First-principles data

Q: What does rev-vdW-DF2 give for Cl in place of one Si atom 2.5 Å below the Si-terminated tetragonal MoSi2(112) surface (remark: this method missed its lab check on pure metals; metastable, as a structure with a displaced host atom lies lower)?
A: The substitution energy ΔE_sub (Cl source: HCl gas minus 0.5 H2, Si sink: solid Si) is 3.30 eV and the ΔE_seg (this site minus the equivalent site at 4.4 Å depth) is -0.22 eV.